CoCl<sub>2</sub>/SiH<sub>3</sub>N(CH<sub>3</sub>)<sub>2</sub> thermal ALD of CoSi<sub>2</sub> (CoCl<sub>2</sub> dosed first) on Co/Si-terminated CoSi<sub>2</sub>(110) (doses: 10 Pa for 2 s then 100 Pa for 10 s, with 5 s purges) was studied in a mean-field microkinetic model on optB88-vdW//rev-vdW-DF2 (worse than guessing on published processes) (remark: this model missed its lab check; growth may be false or begin too cold, as the functionals may put it too far downhill; growth from the precursor alone may be false; some by-products' volatility is assumed; saturation is unsure, as dense layers rebuild the surface; self-limited growth, off the film's composition, with solid C favoured; the amount may depend on the film's assumed reach), where its net Co GPC at 200 °C equals 17 atoms/nm² and its net Si GPC at 200 °C equals 8.5 atoms/nm².
Within a mean-field microkinetic model on optB88-vdW//rev-vdW-DF2 (worse than guessing on published processes), thermal ALD of CoAl on Al/Co-terminated CoAl(110) from Co(iPr-amd)2, then AlCl3, then H2 (doses: 10 Pa for 2 s then 100 Pa for 10 s then 100 Pa for 10 s, with 5 s purges, iPr-amd: N,N'-diisopropylacetamidinate) (remark: this model missed its lab check; the precursor already loosens a ligand as it lands; the model has no sink for the precursor's carbon, so any that stays limits growth; no growth of CoAl, with solid AlN favoured; that may be false, as this functional puts deposition too far uphill) is found to have a net Co GPC at 100 °C of 0.0089 atoms/nm².
thermal ALD of Co on Co(0001) from Co(tmeda)Cl2, then HCOOH (doses: 10 Pa for 2 s then 100 Pa for 10 s, with 5 s purges, tmeda: tetramethylethylenediamine) was studied in a mean-field microkinetic model on optB88-vdW//rev-vdW-DF2 (worse than guessing on published processes) (remark: this model missed its lab check; the model has no sink for the precursor's carbon, so any that stays limits growth; self-limited growth), where its net Co GPC at 400 °C equals 0.25 atoms/nm².
Co(CO)<sub>3</sub>(NO)/Si<sub>2</sub>H<sub>6</sub> thermal ALD of CoSi (Co(CO)<sub>3</sub>(NO) dosed first) on Co/Si-terminated CoSi(100) (doses: 10 Pa for 2 s then 100 Pa for 10 s, with 5 s purges) was studied in a mean-field microkinetic model on r2SCAN+rVV10//rev-vdW-DF2 (worse than guessing on published processes) (remark: this model missed its lab check; growth from the precursor alone may be false; the model has no sink for the precursor's carbon, so any that stays limits growth; saturation is unsure, as dense layers rebuild the surface; the slab's lower magnetic state isn't used; unlimited, CVD-like growth from an endless supply of gas, off the film's composition, with solid SiO2 favoured; the amount may depend on the film's assumed reach; the precursor alone deposits more if its residues can form a compound), where its net Co GPC at 400 °C equals 26 atoms/nm² and its net Si GPC at 400 °C equals 52 atoms/nm².